- kesterite copper zinc silicon selenide: r2SCAN shifted to the HSE06 gap refractive index at long wavelengths 2.73, electronic permittivity 7.43, refractive index at 589 nm 3.09, birefringence at long wavelengths 0.012, birefringence at 589 nm 0.036, onset of direct absorption at 1 per μm 2.01 eV
- SnSi(PO4)2 (space group C2/m): r2SCAN shifted to the HSE06 gap refractive index at long wavelengths 1.81, electronic permittivity 3.27, refractive index at 589 nm 1.84, birefringence at long wavelengths 0.035, birefringence at 589 nm 0.035, Abbe number 39
- Cd2AgTlCl8 (space group #10): r2SCAN+rVV10 shifted to the HSE06 gap refractive index at long wavelengths 2.00, electronic permittivity 3.99, refractive index at 589 nm 2.13, birefringence at long wavelengths 0.071, birefringence at 589 nm 0.055, onset of direct absorption at 1 per μm 2.20 eV
- Cs2SnVCl6 (space group Fm-3m): r2SCAN+U+rVV10 shifted to the HSE06 gap refractive index at long wavelengths 1.89, electronic permittivity 3.56, refractive index at 589 nm 1.95, Abbe number 20, onset of direct absorption at 1 per μm 3.54 eV, theoretical onset above band gap 0.07 eV